- Si(100)-2×1 surface saturated with H–Si–Si–NH$_{2}$ dimers, all oriented the same way within a row, Cl atom (bonded to Al; one of 3 alike) of intact adsorbed AlCl3, adsorption density 0.85 nm⁻²: r²SCAN ΔSCF on r²SCAN+rVV10 geometries (remark: its lab check passed, but had no case like this) Cl 2p3/2 XPS peak position on a binding-energy scale zeroed at the adsorbate-free surface's vacuum level and calibrated with one measured line 203.38 eV
- adsorbate-free Ir (111) facet, Cl atom (in Cl3Si; bonded to Si; one of 2 alike) of reacted SiCl4 (split into Cl3Si (on Ir) and Cl (on Ir)), adsorption density 0.98 nm⁻²: RPBE ΔSCF on r²SCAN+rVV10 geometries (remark: its lab check passed, but had no case like this; other products may be lower) Cl 2p3/2 binding energy (referenced to the Fermi level, calibrated to one measured line) 198.90 eV
- Ru(0001), with a quarter layer of O in hcp hollows (2×2), Cl atom (in ClMoO2; bonded to Mo) of reacted MoO2Cl2 (split into ClMoO2 (on O and Ru) and Cl (on Ru)), coverage 0.99 per nm²: r²SCAN ΔSCF on r²SCAN+rVV10 geometries (remark: its lab check passed, but had no case like this; other products may be lower) Cl 2p3/2 binding energy (referenced to the Fermi level, calibrated to one measured line) 198.33 eV
- (101) surface of α-cristobalite SiO$_{2}$ with a single-silanol density of 4.9 nm⁻², Cl atom (in Cl2H2MoNO; bonded to Mo; accepting an H bond from O; one of 2 alike) of the adsorbed product of the step O-MoOCl3* + NH3 → O-MoOCl2(NH2)* + HCl (earlier: MoOCl4 binds at O-H and loses Cl as HCl), adsorption density 0.61 nm⁻²: HSE06 ΔSCF on r²SCAN+rVV10 geometries (remark: its lab check passed, but had no case like this; the product may have lower forms) Cl 2p3/2 XPS peak position on a binding-energy scale zeroed at the adsorbate-free surface's vacuum level and calibrated with one measured line 204.42 eV
- adsorbate-free Mo (110) facet, Cl atom (bonded to Si) of intact adsorbed SiCl4, adsorption density 0.89 nm⁻²: PBEsol ΔSCF on r²SCAN+rVV10 geometries (remark: its lab check passed, but had no case like this; at best metastable, as a reacted form is lower; a charge-transfer final state, so the main line may lie higher) Cl 2p3/2 binding energy (referenced to the Fermi level, calibrated to one measured line) 200.61 eV
- amine-functionalized monoclinic HfO$_{2}$(001) bearing 3.8 bridging NH$_{2}$ and 3.8 bridging OH groups per square nanometer, Cl atom (in ClMoO2; bonded to Mo; accepting an H bond from N) of the adsorbed product of the step N-H* + MoO2Cl2 → N-MoO2Cl* + HCl, adsorption density 0.95 nm⁻²: HSE06 ΔSCF on r²SCAN+rVV10 geometries (remark: its lab check passed, but had no case like this; the surface is metastable, as it has a lower form; the product may have lower forms) Cl 2p3/2 XPS peak position on a binding-energy scale zeroed at the adsorbate-free surface's vacuum level and calibrated with one measured line 202.99 eV
- amorphous Al$_{2}$O$_{3}$ with 7.2 F atoms/nm², Cl atom (bonded to Ti; Cl-Ti 2.17 Å) of intact adsorbed TiCl4, adsorption density 0.90 nm⁻²: r²SCAN ΔSCF on r²SCAN+rVV10 geometries (remark: its lab check passed, but had no case like this; one small patch, and a learned potential made the glass; the surface is metastable, as it has a lower form; partly dissociated, with a bond stretched by over 18%; a bond of the surface opens) Cl 2p3/2 XPS peak position on a binding-energy scale zeroed at the adsorbate-free surface's vacuum level and calibrated with one measured line 205.19 eV